Calculated properties

According to r2SCAN+D3(BJ), trigonal HfSnSe2Te2 (P-3m1, trigonal) has a DOS within ~0.4 eV of E_F of 0.141 states/eV per atom. According to HSE06, a Ga-on-Zn substitution (GaZn) in tetragonal La2FeZnC (P4/mmm, tetragonal) (25% Ga) has a DOS within ~0.4 eV of E_F of 0.533 states/eV per atom, a spin polarization near the Fermi level of 8.81 %, a total magnetization of the cell of 8.576 μB and a maximum spin magnetic moment on a single atom of 2.791 μB.